Simulation summary

When trigonal NaP2RbZn2 [P-3m1] is calculated with r2SCANh, the calculated E_gap is 1.8 eV.
We ran PET-OMat-S (machine-learned potential) on orthorhombic InN4Sc2Y [Cmmm] and found that its B_0 is 168 GPa.
We ran DFT-r2SCAN on tetragonal RhSi2Ti2 [P4/mbm] and found that its atomic volume is 15 Å3/atom.
We ran PET-OMAD-S (machine-learned potential) on monoclinic F2Mg4O3 [C2/m] and found that its B_0 is 115 GPa.
When trigonal Cu3In2 [P-3m1] (in the unit cell of Ag3In2) is calculated with DFT-PBEsol, the density of states within about 0.2 eV of the Fermi energy is 0.303 states/eV per atom, the unscreened plasma energy averaged over polarisation directions is 6.043 eV, the basal-plane Drude plasma energy ħω_p is 6.256 eV, the Drude plasma energy ħω_p along the c axis is 5.594 eV, the orientation-averaged ρλ product is 13.70 10⁻¹⁶ Ω m² and the resistivity–mean free path product in the basal plane is 12.76 10⁻¹⁶ Ω m².
When rhombohedral Mo2O3 (molybdenum(III) oxide) [R-3c] (+1.5% uniaxial deformation along [11-20]) is calculated with DFT-HSE06, the calculated E_gap is 0.0 eV.
When tetragonal AsCsMg4P2 [P4/mmm] is calculated with DFT-PBEsol, the Debye characteristic temperature from elastic data is 284.7 K.
When orthorhombic Cd3Se2Te [Imm2] is calculated with DFT-PBEsol, the ΔE_f is -0.5 eV atom⁻¹.
We ran SevenNet-l3i5 (machine-learned potential) on PbSr3S4 [P4/mmm] and found that its modulus of rigidity (Hill average) is 26.50 GPa, its polycrystalline Young's modulus (Hill) is 67.53 GPa, its elastic modulus C11 is 84.06 GPa, its elastic modulus C12 is 43.47 GPa, its elastic modulus C13 is 22.53 GPa and its elastic modulus C33 is 103.5 GPa.
We ran DFT-r2SCAN on monoclinic Al7Sn3 [C2/m] and found that its ΔE_f is 0.2 eV atom⁻¹.
We ran MACE-MPA-0+D3(BJ) (machine-learned potential) on cubic CsNaO6Ta2 [Fm-3m] and found that its aggregate compressional wave velocity V_P is 6.588 km/s, its v_t (polycrystal) is 3.839 km/s and its Debye characteristic temperature from elastic data is 535.3 K.
When hexagonal AgCu3 [P-6m2] is calculated with r2SCAN+rVV10, the atomic volume is 13 Å3/atom.